{"compound": "SmAs2O4Br", "space_group": "P4/mmm", "method": "HISS", "calculated energy band gap [eV]": 0.00}
{"compound": "rhombohedral Al1 Ga3 P2 Sb2", "space_group": "No. 160", "system": "at the lattice parameters of Ga3AlP2As2", "method": "r2SCAN+SOC", "density of states N(E) averaged over approximately EF ± 0.2 eV [states/eV per atom]": 0.026}
{"compound": "rhombohedral O6 Sc2 Sn1 Zn1", "space_group": "No. 146", "system": "under uniaxial strain of -2% in the [0001] direction", "method": "MACE-MPA-0 (machine-learned potential)", "volume per atom [Å3/atom]": 11.9}
{"compound": "trigonal Al1 Sn1 Te3", "space_group": "No. 162", "system": "(0001) biaxial strain, ε = +2%", "method": "rVV10", "E_strained − E_unstrained [meV atom⁻¹]": 7.352, "mean in-plane stress (negative in compression) [GPa]": 1.703}
{"compound": "trigonal N2 Y3", "space_group": "No. 164", "method": "DFT-r2SCAN", "volume per atom [Å3/atom]": 18.4}
{"compound": "tetragonal Ca1 Ge1 Zn3", "space_group": "No. 99", "method": "DFT-r2SCAN", "ρλ along the c-axis [10⁻¹⁶ Ω m²]": 19.79}
{"compound": "tetragonal Ba1 Ge2 Ni2 O7", "space_group": "No. 139", "method": "DFT-PBEsol", "remark": "not the ground state", "incompressibility [GPa]": 174}
{"compound": "monoclinic Pt1 S3 Se1 Sn1", "space_group": "No. 12", "method": "PET-OMAD-S (machine-learned potential)", "remark": "without LO-TO splitting", "highest Γ-point phonon frequency [cm^-1]": 319}
{"compound": "cubic Al1 Co1 Ir1 Ti1", "space_group": "No. 216", "system": "at 8 GPa", "method": "DFT-HSE06", "remark": "without LO-TO splitting", "highest Γ-point phonon frequency [cm^-1]": 345}
{"compound": "stannite-type Cu2ZnSiTe4", "system": "(100)-plane biaxial strain: +2.4%, cell clamped out of plane", "experimental value": "unstrained Cu2ZnSiTe4 (tetragonal, I-42m): band gap = 1.47 eV", "method": "r2SCAN+D3(BJ)", "calculated minimum direct band gap [eV]": 0.390}
{"compound": "TeSeO4", "space_group": "Pmc21", "method": "SCAN+rVV10", "effective mass of electrons [mₑ]": 0.87}
{"compound": "AlBiO3", "space_group": "C2/m", "system": "-1% biaxial strain in the (001) plane", "method": "GW (G0W0 from r2SCAN)", "calculated minimum direct band gap [eV]": 4.456}